Crystal, Space group, System, Method, Remark, CH4 dissociated-state energy with the fragments next to each other (r2SCAN meta-GGA) [eV]
Y3Zr2Sn3 intermetallic, "P63/mcm, #193", (11-20) facet, r2SCAN, "on the Sn side of (11−20), C next to Zr, H to Y and Zr", -2.02
Ta2Ga5Al intermetallic, "P-4m2, #115", (112) facet, r2SCAN, "on (112), C next to Ta, H to Ga and Ta", 0.00
La5Bi3 intermetallic, "P63/mcm, #193", (0001) facet, r2SCAN, "on (0001), nearest to La", -0.92
Nd6O7Se2 (01-13) surface, "P-3m1, #164", -, r2SCAN, "on (01−13), C next to Nd, H to O", 0.33
epsilon-CoSi (100) surface, -, -, r2SCAN, "on (100), nearest to Co", 0.41
Al15C32HfLu20Pa3Zr (001) surface, "P1, #1", -, r2SCAN, "on the LuAl7 side of (001), C next to Lu, H to C", 0.32
Ag2HgSSnTe3 (010) surface, "Cm, #8", -, r2SCAN, "on (010), C next to Ag, H to Te", 1.72
LuNiIn2 intermetallic, "Cmcm, #63", (010) facet, r2SCAN, "on (010), C next to Lu, H to In and Lu", 0.44
ilmenite-type O3TiZn (0001) surface, "R-3, #148", -, r2SCAN, "on (0001), C next to Zn, H to O", 0.43
TiTaN2 (titanium tantalum nitride), "R-3m, #166", (10-14) facet, r2SCAN, "on (10−14), C next to Ta, H to N", 0.65
zinc-blende InP, F-43m, (110) surface, r2SCAN, "on (110), nearest to In and P", 0.73
Ba8SnO6, I4/mmm, (001) surface, r2SCAN, "on the Ba2O side of (001), C next to Ba, H to O", 0.50
La3Ir2Cu intermetallic, "Pnma, #62", (001) facet, r2SCAN, "on (001), C next to La, H to Ir", -0.13
Y3NiSn2, Pnma, (101) surface, r2SCAN, "on (101), C next to Y, H to Ni and Y", -1.26
Sc2OsGa intermetallic, "Fm-3m, #225", (110) facet, r2SCAN, "on (110), next to Os and Sc", -1.50
YScRu2 intermetallic, "Fm-3m, #225", (311) facet, r2SCAN, "on (311), C next to Ru and Y, H to Ru, Sc and Y", -0.99
Li5RhPd4In6 intermetallic, "F-43m, #216", (110) facet, r2SCAN, "on the Li2RhPd2In3 side of (110), C next to Rh, H to Pd and Rh", 0.25
Mg14Rh6IrCu21 intermetallic, "P-1, #2", (111) facet, r2SCAN, "on the IrCu20 side of (111), C next to Ir, H to Cu and Ir", -0.17
Rh5Ge3, R-3m, (0001) surface, r2SCAN, "on the second side of (0001), next to Rh", 0.64
HfSn2O6, P42/mnm, (110) surface, r2SCAN, "on (110), C next to Hf, H to O", 0.00
orthorhombic perovskite NdO3V (112) surface, -, -, r2SCAN, "on (112), C next to Nd and V, H to O", 0.09
SmCoGe2 (samarium cobalt germanide), "Cmcm, #63", (001) facet, r2SCAN, "on (001), C next to Co, H to Co and Sm", 0.58
Ba3HfTi2N6 (barium hafnium titanium nitride), "P4/nmm, #129", (001) facet, r2SCAN, "on (001), C next to Ba, H to N", 0.42
CHf2N (10-14) surface, "R-3m, #166", -, r2SCAN, "on (10−14), nearest to C and Hf", 0.51
Ca6NiCu5As6 (calcium nickel copper arsenide), "P-62m, #189", (30-34) facet, r2SCAN, "on (30−34), next to Ca and Ni", -0.14
Ba6N12TaTi4Zr (100) surface, "P21/m, #11", -, r2SCAN, "on (100), C next to Ba, H to N", 0.21
Ir2SSnTe2 (001) surface, "P21/c, #14", -, r2SCAN, "on (001), C next to Ir, H to Ir and Sn", 0.02
B2C2Mg (001) surface, "P2221, #17", -, r2SCAN, "on (001), C next to Mg, H to C", -0.28
ZrCu4Cd, F-43m, (111) surface, r2SCAN, "on the Cd side of (111), C next to Cd and Zr, H to Cu and Zr", 0.52
Mg2Ir2Zn, Immm, (100) surface, r2SCAN, "on (100), C next to Mg, H to Ir", 0.32
PrMo6Se8, R-3, (11-20) surface, r2SCAN, "on (11−20), nearest to Mo and Se", 1.15
LaBe2Ge2 (lanthanum beryllium germanide), "I4/mmm, #139", (001) facet, r2SCAN, "on (001), C next to La, H to Ge", 0.28